First-principles data

TiV3In2 [Amm2, orthorhombic] / rSCAN / density of states within about 0.4 eV of the Fermi energy 1.038 states/eV per atom
CdZnIn4O8 [C2/m, monoclinic], neutral point defect Li_i, pure-element reservoirs, 28-atom supercell / SevenNet-l3i5 (machine-learned potential) / defect formation enthalpy ΔHf -1.1 eV
(010) FeCr2Se4 surface [C2/m, monoclinic], 7.2-Å-thick slab / HSE12 (remark: doubtful: it includes the strain energy of another functional's geometry) / surface formation energy 0.8 J m-2
(10-10) CaZnSn surface [P63mc, hexagonal], 4.0-Å-thick slab / r²SCAN / density of states within about 0.2 eV of the Fermi energy 0.318 states/eV per atom
RuPtNi2Al4 [P4/mmm, tetragonal], point defect Ag_Pt, 1/4 substitution / HSE06 (remark: doubtful: it includes the strain energy of another functional's geometry) / ΔE_sub 2.9 eV
(110) ZrPdAg surface [I4mm, tetragonal], 12.3-Å-thick slab / rev-vdW-DF2 / WF 4.5 eV
(110) Ti3InAl2 surface [P4/mmm, tetragonal], 6.1-Å-thick slab / r²SCAN / density of states within about 0.2 eV of the Fermi energy 1.207 states/eV per atom
AgCd2AlTe4 [I-42m, tetragonal] / PET-MAD-S 1.6+D3(BJ) (machine-learned potential) / bulk modulus 44 GPa
MgCdS2 [P3m1, trigonal] / DD-r2SCANH / theoretical largest spacing between adjacent energy levels near the Fermi level 3.726 eV / theoretical occupied-unoccupied gap 3.726 eV
In4Ga3As7 [P1, triclinic], neutral point defect V_In (site 3 of 4), pure-element reservoirs, 28-atom supercell / MACE-MPA-0 (machine-learned potential) / defect formation enthalpy ΔHf 2.0 eV
(11-20) CdZn4Se2Te3 surface [R3m, rhombohedral], 8.4-Å-thick slab / r²SCAN / surface formation energy 0.2 J m-2
(100) trirutile Cr2WO6 surface, 4.6-Å-thick slab / HSE06 (remark: not the ground state) / mean distance to the closest neighbouring atom 1.827 Å / slab thickness between the outermost nuclei 4.161 Å / shortest interatomic distance 1.789 Å